Calculated properties

We ran r2SCAN+D3(BJ)+SOC on a 2D form of Ta$_{2}$Te$_{3}$ (P2$_{1}$/m) (1L nanosheet) and found that its WF is 4.46 eV.
When AgSrBaSb (F$\bar{4}$3m) is calculated with r²SCAN, the energy at which optical absorption first reaches 10 per micrometre is 0.715 eV, the reflectance at 589 nm is 34.85 %, the refractive index at 589 nm is 2.743, the 589 nm extinction coefficient is 1.682, the refractive index at 193 nm is 0.966 and the 193 nm extinction coefficient is 1.376.
We ran HSE06 on Zn$_{2}$YbAs$_{2}$ (P$\bar{3}$m1) (remark: doubtful) and found that its calculated minimum direct band gap is 0.852 eV.
When Zn$_{4}$Rh$_{2}$Y (P4$_{2}$/mnm) is calculated with PET-OMat-S (machine-learned potential), the isotropic shear modulus μ (Hill approximation) is 19.69 GPa, the aggregate Young's modulus Y (VRH) is 55.61 GPa, the stiffness matrix element C11 is 116.1 GPa, the stiffness matrix element C12 is 94.00 GPa, the stiffness matrix element C13 is 97.53 GPa and the stiffness matrix element C33 is 147.6 GPa.
When the (100) surface of YbNi2Si2 (I4/mmm) (3.9 Å film) is calculated with r2SCAN+SOC (remark: doubtful), the electronic DOS in a window of about ±0.2 eV centered on the Fermi energy is 2.271 states/eV per atom.
We ran LDA on a $\mathrm{V_{Se}}$[0] center in NbSiSe (P4/nmm) (48-atom simulation cell, with respect to the elemental phases) (remark: doubtful: it includes the strain energy of another functional's geometry) and found that its defect formation energy is 3.10 eV.
When a $\mathrm{Bi_{Au}}$ center in AuBa$_{2}$S$_{3}$ (C2/m) (site fraction 1/5) is calculated with PBEsol, the ΔE$_{sub}$ is 0.29 eV.
We ran PET-OMat-S (machine-learned potential) on ordered Hf$_{4}$AuSi$_{0.5}$Ge$_{0.5}$C$_{2}$ (Imm2) and found that its incompressibility is 154 GPa.
When the Mo$_{4}$Ta$_{3}$ (101) surface (I4/mmm) (9.5 Å slab) is calculated with r²SCAN, the surface energy γ is 3.53 J/m2.
When Lu substituting for Sc in Sc3C2 (R-3c) (1 in 18) is calculated with SevenNet-l3i5 (machine-learned potential), the ΔE$_{sub}$ is 0.26 eV.
When AuYGe (Cmc2$_{1}$) is calculated with r²SCAN, the lattice constant a is 4.421 Å, the b-axis lattice constant is 7.659 Å, the unit cell dimension c is 7.417 Å, the D$_{calc}$ is 9.482 g cm⁻³, the average nearest-neighbor distance is 2.737 Å and the mean Ge–neighbor distance (3 nearest neighbors) is 2.613 Å.
We ran PBEsol on the (010) surface of Mn2Ta2O7 (C2/m) (8.9 Å film) (remark: not the ground state) and found that its net magnetization is 0.91 μB per atom.
When a $\mathrm{V_{Ga}}$[0] center (4-fold site) in ordered Sc$_{2}$Ga$_{2.5}$Al$_{0.5}$ (P4/m) (supercell of 30 atoms) is calculated with v2-sregTM, the electronic DOS in a window of about ±0.4 eV centered on the Fermi energy is 0.508 states/eV per atom.
When K$_{4}$As$_{3}$PH$_{4}$ (P1) is calculated with r2SCAN50, the calculated E$_{gap}$ is 4.54 eV.
When CuRh$_{2}$W (I4/mmm) is calculated with PET-OMAD-S (machine-learned potential), the min. optical phonon freq. at Γ (imag. as negative) is 134.3 1/cm.
We ran PBEsol on the SnPb$_{4}$S$_{5}$ (100) surface (I4/m) (4.6 Å slab) and found that its ionization energy is 4.34 eV.